DFT results

## ZnCd₂S₂Se in P3m1, Au-on-Zn substitution (Au_{Zn}), on 1 of 4 sublattice sites
PBE results
energy of substitution: 2.18 eV

## GeC₇ in P-43m, Sn-on-Ge substitution (Sn_{Ge}), on 1 of 8 sublattice sites
PBE results
energy of substitution: 5.19 eV

## Sn3SeTe2 in P-3m1, Sb substituting for Se, under -0.75% of biaxial strain in the (0001) plane ({111} on the underlying cubic axes), 1 in 4
PET-OMat-S (machine-learned potential) results
energy of substitution: 1.03 eV

## SrSiO₃ (strontium metasilicate) in Pm-3m, Ga-on-Si substitution (Ga_{Si}), on 1 of 8 sublattice sites
r2SCAN results
energy of substitution: 2.95 eV